Simulation summary

Formula & Symmetry & System & Method & Remark & log₁₀ D (D in m²/s) at 100 °C & log₁₀ D (D in m²/s) at 400 °C & log₁₀ D (D in m²/s) at 800 °C & Activation energy for diffusion from the Arrhenius slope at 400 °C [eV] & Common logarithm of the diffusion frequency factor D₀ in m²/s at 400 °C \\
\hline
titanium trialuminide & I4/mmm, No. 139 & diffusion of interstitial O, in the slowest direction, nearly isotropic & RPBE + harmonic transition-state theory on rescaled r²SCAN geometries and vibrations & not checked against measurements & -10.9 & -8.8 & -8.1 & 0.27 & -6.8 \\
TiSi2 & Cmcm & O migration by the interstitial mechanism, in the fastest direction, along [001] & PBEsol + harmonic transition-state theory on rescaled r²SCAN geometries and vibrations & not checked against measurements; most of the impurity would be trapped at vacancies, so a measured diffusivity would be lower; reaching this path from the most stable site may cost more & -15.3 & -11.3 & -9.4 & 0.67 & -6.3 \\